Simulation summary

Crystal & Case & Method & Shortest bond length between an Zr atom of the adsorbate and an Pt atom of the surface [Å] & Shortest bond length between an N atom of the adsorbate and an Pt atom of the surface [Å] & Largest adsorption-induced change in Zr-N bond length [Å] & Largest adsorption-induced change in C-N bond length [Å] & Largest adsorption-induced change in C-H bond length [Å] \\
\hline
Zr(NEtMe)4 adsorbed on bare Pt(111) & adsorbed as the whole molecule, 0.60 per square nanometre & r²SCAN+rVV10 & 2.81 & 2.08 & 0.335 & 0.034 & 0.015 \\